Computed values

r²SCAN run on Ag3Sn (Imm2, orthorhombic), (100) slab, 7.8 Å film finished: DOS within ~0.2 eV of E_F = 0.317 states/eV per atom
LDA run on Cd3STe2 (P3m1, trigonal), Bi at the S position (Bi_S), 1 in 4 (remark: doubtful) finished: total magnetic moment per cell = 0.001 μB, maximum site-projected spin moment = 0.000 μB